Simulation summary

| Crystal | Functional | Remark | G_ads (harmonic), 10 Pa, 200 °C [eV] | G_ads (harmonic), 10 Pa, 300 °C [eV] | G_ads (harmonic), 10 Pa, 400 °C [eV] |
|---|---|---|---|---|---|
| CHCCCH adsorbed on Mo(110) | rev-vdW-DF2 | this method missed its lab check on binding energies | -4.47 | -4.18 | -3.89 |